TiNiCoAl (space group F-43m) by DFT-PBEsol -> lowest zone-centre optic mode frequency (negative when imaginary) 158.3 cm⁻¹
MgCd2Zn3S6 (space group No. 8) by DFT-PBEsol -> lowest zone-centre optic mode frequency (negative when imaginary) 47.04 cm⁻¹, relative permittivity εr (electronic contribution, averaged over directions) 5.839, n∞ (orientational average) 2.416
KNaBa2Br6 (space group No. 146), -0.75% biaxial strain in the (0001) plane by DFT-PBEsol -> lowest zone-centre optic mode frequency (negative when imaginary) 37.13 cm⁻¹, relative permittivity εr (electronic contribution, averaged over directions) 2.889, n∞ (orientational average) 1.700, optical anisotropy Δn (ne − no) -0.007
La6Cu3Ni (space group No. 38), -0.5% uniaxial strain along [010] by DFT-PBEsol -> lowest zone-centre optic mode frequency (negative when imaginary) -37.04 cm⁻¹